First-principles data

compound	theory	remark	exchange rate per path for step descent at 25 °C [s⁻¹]	exchange rate per path for step descent at 100 °C [s⁻¹]	exchange rate per path for step descent at 250 °C [s⁻¹]	exchange rate per path for step descent at 400 °C [s⁻¹]
W monomer at a close-packed step on Ta(110)	transition-state theory on r2SCAN+rVV10 with PBEsol's prefactor	this method missed its lab check on barriers; the program warned about an electronic state; the slab's magnetism may be an artefact; the prefactor is assumed, and may be tenfold off	1.9e+08	1.2e+09	9.9e+09	3.2e+10